Computed values

* hexagonal TaHS2 in P63/mmc: r²SCAN+rVV10 mass density 6.70 g/cc, ΔE vs. competing phases -103 meV/atom, cohesive energy per atom 5.22 eV per atom
* tetragonal Zr5AgHg2 in I4/mcm: DFT (r2SCAN) mass density 9.25 g/cc, ΔE vs. competing phases 64 meV/atom, cohesive energy per atom 4.16 eV per atom, D(EF) 0.72 per eV per atom
* trigonal CaMg3Te4 in P-3m1: r²SCAN+rVV10 mass density 3.80 g/cc, ΔE vs. competing phases 125 meV/atom, cohesive energy per atom 3.34 eV per atom
* monoclinic CaZr4O4 in P2/m: DFT (r2SCAN) mass density 5.23 g/cc, ΔE vs. competing phases 175 meV/atom, cohesive energy per atom 6.52 eV per atom, D(EF) 0.28 per eV per atom
* hexagonal BaP2N4 in P6322: r²SCAN+rVV10 mass density 4.62 g/cc, ΔE vs. competing phases 66 meV/atom, cohesive energy per atom 5.12 eV per atom
* orthorhombic MgSc2HfTe6 in Fdd2: r²SCAN+rVV10 mass density 5.94 g/cc, ΔE vs. competing phases 57 meV/atom, cohesive energy per atom 4.36 eV per atom
* tetragonal CsRh10Al8Te2 in P4/mmm: DFT-PBEsol mass density 7.86 g/cc, ΔE vs. competing phases 11 meV/atom, D(EF) 0.33 per eV per atom
* triclinic Bi4Nb3O12Cl3 in P1: r²SCAN+D4 mass density 6.67 g/cc
* Pt4Sn in P4/m: DFT (r2SCAN) mass density 18.55 g/cc, ΔE vs. competing phases 33 meV/atom, cohesive energy per atom 5.48 eV per atom, D(EF) 0.88 per eV per atom
* Nb2CoAl3 in P4/mmm: DFT (r2SCAN) mass density 6.05 g/cc, ΔE vs. competing phases 45 meV/atom, cohesive energy per atom 5.16 eV per atom, D(EF) 0.37 per eV per atom
* orthorhombic Ba3GeO in Imma: r²SCAN+rVV10 mass density 5.46 g/cc, ΔE vs. competing phases -30 meV/atom, cohesive energy per atom 4.28 eV per atom
* cubic Rb2Ba2Te3 in P213: r²SCAN+rVV10 mass density 4.79 g/cc, cohesive energy per atom 3.64 eV per atom
* orthorhombic NaLaZr2O6 in Pmc21: DFT (r2SCAN) mass density 5.45 g/cc, ΔE vs. competing phases -3 meV/atom, cohesive energy per atom 6.84 eV per atom
* tetragonal Cu5PdSe4 in P-4: DFT (r2SCAN) mass density 6.99 g/cc, ΔE vs. competing phases 11 meV/atom, cohesive energy per atom 3.58 eV per atom, D(EF) 0.70 per eV per atom
* orthorhombic CsGaTi2O6 in Immm: r²SCAN+rVV10 mass density 4.57 g/cc, ΔE vs. competing phases 20 meV/atom, cohesive energy per atom 5.96 eV per atom
* monoclinic Li7Ho8CuO16 in Pm: DFT (r2SCAN) mass density 7.15 g/cc
* rhombohedral Nb2C in R-3m: DFT (r2SCAN) mass density 7.70 g/cc, cohesive energy per atom 7.30 eV per atom, D(EF) 0.688 per eV per atom [experimental value: Nb2C (Mo2C type, hexagonal, P63/mmc): density 7.85 g/cm³ (calculated from the lattice); Nb2C (hexagonal, P63/mmc): cohesive energy 8.1 eV per atom (atomization energy from thermochemical data at 298 K)]
* trigonal Ti7W6O30 in P3: DFT (r2SCAN) mass density 6.01 g/cc, ΔE vs. competing phases 74 meV/atom, cohesive energy per atom 6.58 eV per atom, D(EF) 0.22 per eV per atom
* orthorhombic Nb2InB in Cmcm: DFT (r2SCAN) mass density 7.90 g/cc, ΔE vs. competing phases 182 meV/atom, cohesive energy per atom 5.68 eV per atom, D(EF) 0.40 per eV per atom
* triclinic MnZn5Sn5SiSb3As9 in P1: r²SCAN+rVV10 mass density 5.45 g/cc, ΔE vs. competing phases 45 meV/atom, cohesive energy per atom 3.08 eV per atom
* monoclinic Zr9Ga2C6 in C2/m: DFT (r2SCAN) mass density 6.27 g/cc, ΔE vs. competing phases 77 meV/atom, cohesive energy per atom 6.88 eV per atom, D(EF) 0.31 per eV per atom
* monoclinic Ni3PtSi4 in P21/m: DFT (r2SCAN) mass density 7.89 g/cc, ΔE vs. competing phases 6 meV/atom, cohesive energy per atom 5.32 eV per atom, D(EF) 0.27 per eV per atom
* hexagonal BaFeNiCuGe2 in P-6m2: DFT (r2SCAN) mass density 6.83 g/cc, ΔE vs. competing phases 83 meV/atom, cohesive energy per atom 4.13 eV per atom, D(EF) 0.43 per eV per atom
* tetragonal Lu2MgHfN4 in I4/mmm: DFT (r2SCAN) mass density 10.26 g/cc, ΔE vs. competing phases 35 meV/atom, cohesive energy per atom 6.33 eV per atom
* Pd4AuHg3 in P4/mmm: DFT (r2SCAN) mass density 14.83 g/cc, ΔE vs. competing phases -4 meV/atom, cohesive energy per atom 2.88 eV per atom, D(EF) 0.26 per eV per atom
* tetragonal Zr3Cu4Sn4 in I-42m: DFT (r2SCAN) mass density 7.16 g/cc, ΔE vs. competing phases 39 meV/atom, cohesive energy per atom 4.47 eV per atom, D(EF) 0.03 per eV per atom
* orthorhombic CaAuGa in Pnma: DFT (r2SCAN) mass density 8.01 g/cc, ΔE vs. competing phases 7 meV/atom, cohesive energy per atom 3.55 eV per atom, D(EF) 0.41 per eV per atom
* monoclinic Sc2Mo3O12 in P2/c: DFT (r2SCAN) mass density 4.59 g/cc, ΔE vs. competing phases 58 meV/atom, cohesive energy per atom 6.08 eV per atom
* tetragonal NaSrGeSe in P-42m: r²SCAN+rVV10 mass density 3.86 g/cc, ΔE vs. competing phases 113 meV/atom, cohesive energy per atom 3.64 eV per atom
* trigonal Li3TlGa2O6 in P-31m: r²SCAN+rVV10 mass density 5.99 g/cc, ΔE vs. competing phases 239 meV/atom, cohesive energy per atom 4.23 eV per atom
* trigonal Ti17N18 in P3m1: r²SCAN+rVV10 mass density 5.35 g/cc, ΔE vs. competing phases 72 meV/atom, cohesive energy per atom 6.77 eV per atom, D(EF) 0.37 per eV per atom
* monoclinic Rb6BaCa4Zr3O14 in C2: DFT (r2SCAN) mass density 4.79 g/cc, ΔE vs. competing phases 50 meV/atom, cohesive energy per atom 5.34 eV per atom